First-principles data

| formula | symmetry | functional | result |
|---|---|---|---|
| LiAgCdAl2S5 | C222 | hybrid DFT (HSE06) | calculated direct band gap 3.33 eV |
| monoclinic KLaCuWO6 | #11 | hybrid DFT (HSE06) | calculated direct band gap 3.85 eV; crystallographic density Dx 6.45 g cm⁻³; ΔE vs. competing phases 45 meV per atom |
| triclinic In4Hf3O12 | #2 | hybrid DFT (HSE06) | calculated direct band gap 4.32 eV; calculated band-gap energy (incl. SOC) 4.32 eV; crystallographic density Dx 8.46 g cm⁻³; ΔE vs. competing phases 58 meV per atom |
| Te2Se | P63mc | hybrid DFT (HSE06) | calculated direct band gap 0.85 eV; calculated band-gap energy (incl. SOC) 0.41 eV |